Computed values

## CuBe2BSe4 in I-42m, No. 121, carriers: electrons
a thermal average over PBEsol's bands (fitted to HSE06's, with spin-orbit coupling) results
HSE06 conductivity effective mass of electrons: 0.463 m_0

## MgZnMnTi3O8 in R3m, No. 160
DFT (r2SCAN) results
crystal density: 4.53 g/cm3
atomisation energy per atom: 5.90 eV atom⁻¹
Fermi-level density of states: 0.208 per eV per atom

## MgGeP2 in I-42d
r2SCAN+rVV10 results
formation energy per atom: -0.39 eV atom⁻¹

## CaCu5-type YCu5
DFT (r2SCAN) results
crystal density: 7.74 g/cm3
energy relative to the most stable decomposition products: -34 meV atom⁻¹
atomisation energy per atom: 4.13 eV atom⁻¹
Fermi-level density of states: 0.47 per eV per atom

## KBiTeSe in R3m
hybrid DFT (HSE06) results
theoretical smallest direct band-gap energy Eg,dir: 1.97 eV

## Bi2Ti2O7 in I-42d, No. 122, gap: G0W0, wavelength: 248, period: 100, width: 30, height: 150
r2SCAN with the gap of G0W0@r2SCAN, with independent particles results
film refractive index at 248 nm: 3.41
film extinction coefficient at 248 nm: 1.38

## ternary skutterudite Ge3Ir2Se3 in R-3, No. 148
phonons at Γ and the response to a field (r2SCAN) results
static dielectric constant used in AMSET: 19.1
effective polar-optical-phonon (POP) energy: 26 meV

## Rb2Li2Mg3H5F5 in Immm, No. 71
r2SCAN+rVV10 results
volume per atom: 11.8 A^3/atom

## Rb4Te3S3 in P1, No. 1, (011) surface
r2SCAN+rVV10 results
specific surface energy: 0.29 J m-2

## CaZnSnP2 in P6_3mc, No. 186, (0001) surface
r2SCAN+rVV10 results
specific surface energy: 0.48 J m-2

## SrPbLuTaO6 in P2_1, No. 4, gap: HSE06, wavelength: 193, period: 100, width: 30, height: 150
r2SCAN with the gap of HSE06, with independent particles results
film refractive index at 193 nm: 2.68
film extinction coefficient at 193 nm: 1.34

## TiTa3Al3 in P-6m2, No. 187
DFT (r2SCAN) results
net magnetization: 0.00 μB/atom

## Li3B2C6 in P6/mmm, No. 191
DFT (r2SCAN) results
shear modulus μ: 145 GPa
modulus of elasticity: 338 GPa

## LiPt4Te4 in R-3m, No. 166, spin-orbit: if heavy
Ziman's formula (on r2SCAN's electron-phonon coupling, with PBEsol's spin-orbit correction) results
temperature coefficient of the phonon-limited resistivity at 300 K (r2SCAN, with any spin-orbit correction): 0.350 % per K

## Pd5Ag3Au4 in Pmm2, No. 25
DFT (r2SCAN) results
crystal density: 13.95 g/cm3
energy relative to the most stable decomposition products: -3 meV atom⁻¹
atomisation energy per atom: 3.67 eV atom⁻¹
Fermi-level density of states: 0.25 per eV per atom

## MgGeN2 in P-4m2, No. 115
r2SCAN+rVV10 results
net magnetization: 0.00 μB/atom